r2SCAN+D3(BJ) run on 4H-gallium selenide finished: electron effective mass = 0.14 m_e [experiment: GaSe (phase not stated): electron mass = 0.17 m_e (in the basal plane, direct-gap conduction band minimum)]
GAM run on Mn5Te4 (I4/m), spin polarisation off (remark: doubtful: it includes the strain energy of another functional's geometry) finished: energy difference ΔE with respect to the ferromagnetically initialised state = 1254 meV per Mn atom
DFT (PBEsol) run on YScInN3 (Imm2) finished: maximum first-shell bond length around scandium = 2.347 angstrom
BEEF-vdW run on CrPt4Au3 (I4/mmm), on the lattice of CrPt4Cu3 finished: magnetic moment per atom = 0.34 μ_B/atom